Simulation summary

one-layer-thick 2D WSe2, one impact of a neutral 50 eV Ar atom, 0° incidence, aimed 0.1 Å from the midpoint of the widest opening between the uppermost atoms, line of flight 1.81 Å from a top-layer Se atom and 1.94 Å from a second top-layer Se atom, T_slab = 0 K | r²SCAN molecular dynamics (remark: not checked against measurements; one trajectory, not a mean) | kinetic energy of the transmitted Ar 25.51 eV | share of its energy that the transmitted Ar keeps 51.0 % | exit angle of the transmitted Ar (from the normal) 1 degrees | scattering angle of the transmitted Ar (from its incident direction) 1 degrees